LAK on r²SCAN geometries predicts that MgZnO₂ in space group Pmc2₁ doped to 1.3×10²¹ cm⁻³ with Mo on the Mg sublattice (6.25% of sites) (ordered alloy, periodic array of neutral dopants, at the undoped r2SCAN lattice, site symmetry 1, no spin-orbit coupling) (remark: not checked against measurements; another form is close in energy, and other methods may prefer it) has a computed centroid of the lowest majority-spin Mo-d-derived gap state relative to E_VBM of 1.67 eV, a computed bottom of the lowest majority-spin Mo d level in the gap (above the valence band edge) of 1.57 eV, a computed maximum energy of the lowest majority-spin Mo d band in the gap relative to the valence band maximum of 1.78 eV, an occupation of the lowest majority-spin Mo d level in the band gap of 100 % and a share on Mo of the lowest majority-spin Mo d level in the gap of 75 %.